DFT results

Formula  Space group  Theory  Result
rhombohedral Ga4PAs2Sb  R3m  GFN1-xTB (tight binding)  volume 24.8 Å³ per atom
orthorhombic NaLi5Br2I4  Cmmm  r²SCAN+D3(BJ)  calculated band gap 4.91 eV